DFT results

Compound; System; Method; Remark; Result
1L-ZrS2 on polar 1L-Ga2Se3 (α-In2Se3 type); 1×1 on 1×1 unit cells, polar layer strained to match, value with its dipole toward ZrS2 minus value with it pointing away; rev-vdW-DF2 with spin-orbit coupling; "not checked against measurements; rough, as the gap is nearly or fully closed"; "shift of the ZrS2 valence band maximum relative to that of the polar layer -0.389 eV; change in conduction band offset (ZrS2 CBM minus polar-layer CBM) -0.396 eV; change in the atom-averaged electrostatic potential difference V(ZrS2) − V(polar layer) 0.422 V"
amorphous Al2O3 layer between (110)-oriented molybdenum electrodes with an additional 6.2 oxygen atoms per square nanometre; "Mo atom (bonded to 11 Mo at 2.52 to 3.18 Å; bonded to the added Mo; in the electrode's outer plane) at Mo on Al's site (1.9 Å into the amorphous Al2O3 from the electrode's outer plane) in a stack"; LAK ΔSCF on r2SCAN geometries; "atoms' shifts narrowly missed their lab check; one small model of the interface; the stack has a lower, rebuilt form; includes a wider rearrangement of the stack"; "Mo 3d5/2 binding energy relative to the Fermi level, calibrated to one measured line 227.79 eV; ΔEB(Mo 3d) relative to the electrode-interior average without the defect -0.33 eV"